Computed values

## Ni3Ge2 (Pmma)
DFT (r2SCAN) results
bulk modulus: 176 GPa

## RuTa2O7F (Cmmm)
DFT (r2SCAN) results
bulk modulus: 240 GPa

## α-LaS2 (P21/c)
DFT (r2SCAN) results
bulk modulus: 73 GPa

## Cr2CoIr5 (Amm2)
DFT (r2SCAN) results
bulk modulus: 247 GPa